amorphous InGaZnO<sub>4</sub> with one O atom replaced by N, at the oxygen site whose three bonds to indium measured 2.05, 2.06 and 2.12 Å before defect formation
functional: DD-PBE0
remark: a learned potential made the glass; not checked against measurements, and a related check on crystals missed; one site in one model
O vacancy filling energy relative to ½N<sub>2</sub> (q = 0 empty, q = -1 filled, E<sub>F</sub> at the CBM, negative if exothermic): 0.31 eV
O vacancy filling energy relative to ½N<sub>2</sub> (q = +2 empty, q = -1 filled, E<sub>F</sub> at the CBM, negative if exothermic): -0.31 eV